{"compound": "sapphire (Al2O3)", "system": "copper replacing aluminum", "method": "the study of a defect (r²SCAN, along one configuration coordinate)", "full width at half height of the defect luminescence band at 300 K [eV]": 0.73, "HR factor of the defect": 12.9}
{"compound": "CuZr2S4", "space_group": "Fd-3m", "method": "r²SCAN+rVV10", "remark": "with most of the surface rearranged", "particle elongation (Gibbs–Wulff construction)": 1, "degree of flatness of the equilibrium particle shape": 1, "weighted surface energy γ̄ (Wulff shape) [J m⁻²]": 0.877, "5 nm particle formation energy [eV per atom]": -1.413}
{"compound": "NaSr2Ga7", "space_group": "C222", "method": "r2SCAN", "calculated energy gap [eV]": 0.00}
{"compound": "trigonal ordered Ge0.75Si0.25O2", "space_group": "P3_221", "method": "HSE06", "total magnetic moment per atom [μ_B/atom]": 0.00}
{"compound": "tetragonal CdIn2GeAs4", "space_group": "I-42m", "method": "r²SCAN+rVV10, for its lowest face", "surface energy [J m⁻²]": 0.70, "ionisation energy (IE) for this crystal face [eV]": 5.08}
{"compound": "(001) monoclinic SbTe2 surface", "space_group": "C2/m", "method": "r²SCAN+rVV10", "E_surf [J m⁻²]": 0.21}
{"compound": "(130) tetragonal Sc4AgAlSi4 surface", "space_group": "P4/m", "method": "r2SCAN", "E_surf [J m⁻²]": 1.40}
{"compound": "anhydrous carnotite (KUVO6)", "method": "r2SCAN", "density ρ [g cm⁻³]": 4.92, "energy above the lowest-energy combination of other phases [meV per atom]": -42, "E_coh [eV per atom]": 6.03}
{"compound": "CuHgInTe3", "space_group": "Cm", "method": "r2SCAN", "incompressibility [GPa]": 45}
{"compound": "Rh4AlGe3", "space_group": "R3", "method": "r2SCAN", "incompressibility [GPa]": 170}
{"compound": "cubic CaMo2O4", "space_group": "Fd-3m", "method": "r²SCAN+U+rVV10", "largest site-resolved magnetic moment [μB]": 1.76, "spontaneous magnetization [T]": 0.00, "energy change from FM to the most stable non-FM ordering [meV per magnetic atom]": -88}
{"compound": "orthorhombic ordered V5Ge1.5Si1.5", "space_group": "Fmm2", "method": "r2SCAN", "largest site-resolved magnetic moment [μB]": 0.74, "spontaneous magnetization [T]": 0.00, "absolute DOS spin polarization at EF [%]": 0.00, "energy change from FM to the most stable non-FM ordering [meV per magnetic atom]": -4}
{"compound": "tetragonal TbVO4", "space_group": "I4_1/a", "method": "r2SCAN", "remark": "4f moments left out", "total magnetic moment per atom [μ_B/atom]": 0.00}
{"compound": "rhombohedral TlHoTe2", "space_group": "R-3m", "method": "the study of doping limits (r²SCAN+rVV10, against HSE06's band edges)", "n-type pinning energy below the CBM [eV]": 0.40, "p-type doping limit above the VBM [eV]": -1.14}
{"compound": "tetragonal La16VSi11", "space_group": "P-4", "method": "r2SCAN", "volume per atom [Å3/atom]": 29.2}
{"compound": "orthorhombic La2SiO4Se", "space_group": "Pbcm", "method": "DD-r²SCANH with spin-orbit coupling", "bandgap difference (lowest direct − fundamental, DD-r2SCANH) [eV]": 0.09}
{"compound": "(100) tetragonal Ti5Si4 surface", "space_group": "P4_12_12", "method": "r2SCAN", "E_surf [J m⁻²]": 2.17}
{"compound": "tetragonal LaIn2Bi", "space_group": "P4/mmm", "method": "PBEsol", "volume per atom [Å3/atom]": 27.5}
{"compound": "hexagonal Hf2CdN", "space_group": "P6_3/mmc", "method": "r2SCAN", "heat of formation [eV per atom]": -1.02}
{"compound": "Ti4GaSi7", "space_group": "I-4m2", "method": "r2SCAN", "density ρ [g cm⁻³]": 4.41, "energy above the lowest-energy combination of other phases [meV per atom]": -2, "E_coh [eV per atom]": 5.07, "density of states at the Fermi level [per eV per atom]": 0.26}
{"compound": "(0001) 1T-TaTe2 surface", "space_group": "P-3m1", "method": "rev-vdW-DF2", "work function φ [eV]": 4.67}
{"compound": "Li2OsO4", "space_group": "P-1", "method": "r²SCAN+rVV10", "shear modulus of elasticity [GPa]": 36, "Young's modulus of elasticity [GPa]": 94}
{"compound": "VFeAs2", "space_group": "P21/m", "system": "(101) surface", "method": "r2SCAN", "work function φ [eV]": 4.84}
{"compound": "cubic Sc2GeSe4", "space_group": "Fd-3m", "system": "tin replacing scandium", "method": "the study of a defect (r²SCAN+rVV10, against HSE06's band edges)", "defect formation energy (DFE) with EF at the center of the band gap, under defect-favoring growth conditions [eV]": 0.03}